When BaMgS2O8 [P-3m1] is calculated with MACE-MPA-0 (machine-learned potential), the bulk modulus is 56 GPa.
We ran MACE-MPA-0 (machine-learned potential) on Ga2In2AlN5 [R-3m] and found that its bulk modulus is 196 GPa.